Computed values

r²SCAN predicts that N on O's site in amorphous Ga2O3 (charge 0, with N bonded to Ga at 1.87 Å, Ga at 1.87 Å, Ga at 1.91 Å) (remark: a learned potential made the glass) has a net charge on that N (Bader partitioning) of -1.18 e.

r2SCAN+rVV10 gives a slab model of the orthorhombic Pca21 ZrO2 (011) surface (free-standing, 8 cation layers) (polar c axis, F⁻ adsorption on the positive face and F-for-O substitution on the negative face, 2 of each per 38 Å² surface cell) (remark: not checked against measurements; it may have no barrier to the lower form; only metastable) an average Bader charge per cation in cation layer 1 from the P+ surface of 2.65 e, an average Bader charge per cation in cation layer 2 from the P+ surface of 2.68 e, an average Bader charge per cation in cation layer 3 from the P+ surface of 2.67 e, an average Bader charge per cation in cation layer 4 from the P+ surface of 2.68 e, an average Bader charge per cation in cation layer 5 from the P+ surface of 2.68 e and an average Bader charge per cation in cation layer 6 from the P+ surface of 2.67 e.

LAK on r2SCAN geometries gives an O vacancy (charge +1; the missing O was bonded to 3 Ga; nearest metals Ga at 1.6 Å, Ga at 1.9 Å, Ga at 2.7 Å, Zn at 3.2 Å and Zn at 3.2 Å) in amorphous Ga-Zn oxide (Ga:Zn = 1:1) (remark: not checked against measurements; a learned potential made the glass; this form is never the stable one in HSE06) a standard deviation σ of the entire In, Ga and H hyperfine pattern in ESR of 47.7 mT, a residual In, Ga and H hyperfine-induced ESR width without the dominant nucleus (SD of the full spectrum about its centre) of 27.8 mT and a PR_spin (fraction of cell, ≈160 atoms) of 0.047.

HSE06 + Boltzmann transport with a constant mean free path predicts that SrRu2P2 (I4/mmm) (r2SCAN structure) (remark: not checked against measurements) has a [ρ(B) − ρ(0)]/ρ(0) (orbital, B ⊥ J, mean of three axes, Bλ = 100 T nm) of 0.38 %, a [ρ(B) − ρ(0)]/ρ(0) (orbital, B ⊥ J, mean of three axes, Bλ = 1000 T nm) of 13 %, an orbital Δρ/ρ (B ∥ I, three-axis average, Bℓ = 100 T nm) of 0.054 % and an orbital Δρ/ρ (B ∥ I, three-axis average, Bℓ = 1000 T nm) of 1.6 %.

r2SCAN-D4/SMD//B3LYP-D4 gives the aqueous oxidation of the Si-Si bond of SiH(OSiH3)2-SiH3 (a cluster model of silicon's native oxide) by peracetic acid (3 further explicit waters, etchant at 1 mol/L, multistep oxidation) (remark: this method missed its lab check) a ΔG_RC relative to isolated reactants (T = 25 °C) of 27.9 kJ/mol, a G_rel of the 1st TS (Si–O formation with 2-fold H transfer, 25 °C, separated reactants as reference) of 52.7 kJ/mol, a G_rel of the intermediate (adduct, 25 °C, separated reactants as reference) of 52.0 kJ/mol, a ΔG(isolated reactants → TS2) at 25 °C (Si-O formation, Si-Si and O-O cleavage and 2 H transfers in TS2) of 41.3 kJ/mol and a Gibbs free energy change from the separated reactants to the product complex at 25 °C of -516.5 kJ/mol.

LAK on r2SCAN geometries predicts that an O atom (bonded to 2 Ga and 2 Zn; 2.91 Å from the defect) at an O vacancy (charge 0; the missing O was bonded to 1 Ga and 3 Zn; nearest metals Zn at 1.4 Å, Ga at 1.6 Å, Zn at 2.0 Å, Zn at 2.0 Å and Ga at 3.1 Å) in a-InGaZnO (In:Ga:Zn = 1:3:2) (remark: such values missed their lab check; a learned potential made the glass; the sign means little, as η is near 1) has a ¹⁷O quadrupole coupling constant (C_Q) of 2.52 MHz.

DD-RSH-CAM gives a P dopant on an Al site in zinc-blende AlAs a most positive stable charge of 2 e and a lowest stable charge state q of -1 e.

a collision-limit estimate on ωB97M-V//PBE0-D3(BJ) predicts that the gas-phase reaction TiCp(NEtMe)3 → TiCp(NEtMe)2 + NEtMe (remark: not checked against measurements) has an upper-limit estimate of log10(k_∞ / s⁻¹) at T = 200 °C of -7.3, an upper-limit estimate of log10(k_∞ / s⁻¹) at T = 300 °C of -2.4 and an upper-limit estimate of log10(k_∞ / s⁻¹) at T = 400 °C of 1.1.

PBEsol ΔSCF on r2SCAN geometries gives the complex formed by a substitutional O atom and a substitutional B atom in cubic diamond (C) (charge +1, atom: O with 3 C at 1.63 Å and 1 B at 1.69 Å, part of the defect) (remark: such values missed their lab check; less sure, as charge may have moved towards the hole) a ΔE_B(O 1s) relative to O_i (q = 0) of 3.70 eV.

HSE06 gives the complex formed by a vacant O site and an Al dopant on a Hf site in monoclinic HfO2 (P21/c) (charge +2, spin 1/2, on the O site with 3 Hf at a mean 2.08 Å, about C1 symmetry, nucleus: Hf with 6 O at 2.02 to 2.18 Å, 2.13 Å from the atom with the most spin) a Voronoi spin population of the atom of -0.014 electrons, a N_s↑ − N_s↓ in the atom's PAW sphere of -0.001 electrons, a p-projected spin magnetization within the atom's PAW sphere of -0.001 electrons and an integrated d spin density inside the atomic PAW sphere of -0.014 electrons.

RPBE//rev-vdW-DF2 predicts that an adlayer of MoCp on Mo(321) (lateral cell area: 1.67 nm²) (remark: not checked against measurements; at best metastable in rev-vdW-DF2) has an adsorbate formation energy averaged over the layer, 3.0 nm⁻², with chemical potentials set by Mo(s), CH4(g) and H2(g) of 5.57 eV.

CCSD(T)//PBE0-D3(BJ) gives the gas-phase reaction Y(NHMe)3 → YH(NHMe)2 + HN=CH2 (remark: not checked against measurements) a ΔH_rxn at 298 K of 200.5 kJ/mol.

B2GP-PLYP-D3(BJ)//ωB97X-D3(BJ) predicts that gaseous RuBr2(CO)3 (name: dibromotricarbonylruthenium) (remark: not checked against measurements) has a vertical ionization energy of 9.34 eV, an ionization energy (adiabatic) of 8.96 eV, a vertical electron affinity of 2.46 eV, an electron affinity E(optimized neutral) − E(optimized anion) of 2.93 eV and a vertical photodetachment energy of the anion of 3.30 eV.

HSE06 predicts that a substitutional F atom in diamond cubic Si (uncharged, 1 unpaired e⁻, fluorine relaxed to a quasi-interstitial position beside the vacated site) (remark: rough, as its spin state depends on the k-points; rough, as an atom is too loosely held to be harmonic) has an on-site force constant of F along the softest direction of 1.2 eV/Å², a F self-force constant in the principal direction of intermediate stiffness of 1.8 eV/Å² and an on-site force constant of F along the stiffest direction of 25.6 eV/Å².

CCSD(T)//PBE0-D3(BJ) predicts that the gas-phase reaction GaH2Cl → GaH2 + Cl (remark: not checked against measurements) has a bond strength as the dissociation enthalpy at T = 298 K of 443.7 kJ/mol.

GGA-PBEsol gives rutile-structured TiO2 ((101) film at -3% biaxial strain, space group P21/c, the ideal rutile cell's axes, single domain at 0 K and fixed strain) (remark: the same calculation in r2SCAN+rVV10 missed its lab check; undoped rutile TiO2 comes out much too soft) a large-signal ε_r (E ⊥ film plane, ±1 MV/cm) of 308, an out-of-plane ΔP at 1 MV/cm of 27.19 μC cm⁻² and an energy density ∫E dP on charging to 1 MV/cm along the surface normal of 10.66 J/cm³.